TiMoSn (space group I4/mmm), (110) surface, 4.4 Å film by HSE => D(E) averaged from about 0.2 eV below to about 0.2 eV above EF 0.592 states/eV per atom
Ag1 Al2 Zr2 (100) (space group P4/mbm, #127), 13.2 Å thick by vdW-DF3-opt2 => D(E) averaged from about 0.2 eV below to about 0.2 eV above EF 0.668 states/eV per atom
Ag1 Al5 Ni4 (101) (space group P4/mmm, #123), 11.3 Å thick by HSE => D(E) averaged from about 0.2 eV below to about 0.2 eV above EF 0.311 states/eV per atom
Hf6 Ti2 Zr1 (space group P6/mmm, #191) by GGA-PBEsol => D(E) averaged from about 0.2 eV below to about 0.2 eV above EF 0.917 states/eV per atom, polycrystalline shear modulus in the Voigt-Reuss-Hill approximation 58.27 GPa, Hill-averaged Young's modulus 149.2 GPa, C11 199.1 GPa, C12 83.64 GPa, C13 55.14 GPa
Ir1 Rh3, (111)-oriented film, about 11 Å thick, with antimony in place of the outermost iridium by DFT-LDA => D(E) averaged from about 0.2 eV below to about 0.2 eV above EF 1.255 states/eV per atom
Zr3C (space group R-3m), (11-20) surface, 8.1 Å film by GGA-PBEsol => D(E) averaged from about 0.2 eV below to about 0.2 eV above EF 1.033 states/eV per atom
N5 Nb4 (110) (space group I4/m, #87), 9.7 Å thick by r2SCAN+SOC => D(E) averaged from about 0.2 eV below to about 0.2 eV above EF 0.205 states/eV per atom
Ir2 Sn2 Zn1 (10-10) (space group P-3m1, #164), 11.3 Å thick by r2SCAN+rVV10 => D(E) averaged from about 0.2 eV below to about 0.2 eV above EF 0.427 states/eV per atom
Al3 Cu1 Ru1 (110) (space group I4mm, #107), 6.6 Å thick by DFT-LDA (remark: doubtful) => D(E) averaged from about 0.2 eV below to about 0.2 eV above EF 0.383 states/eV per atom
La4InTe3 (space group I4/mmm), (100) surface, 16.0 Å film by HSE => D(E) averaged from about 0.2 eV below to about 0.2 eV above EF 0.333 states/eV per atom
Bi2 O1 Sc4 (100) (space group I4/mmm, #139), 6.4 Å thick by HISS => D(E) averaged from about 0.2 eV below to about 0.2 eV above EF 0.812 states/eV per atom
Ca2 Mn2 N1 P2 (010) (space group C2/m, #12), 3.7 Å thick by GGA-PBEsol => D(E) averaged from about 0.2 eV below to about 0.2 eV above EF 0.475 states/eV per atom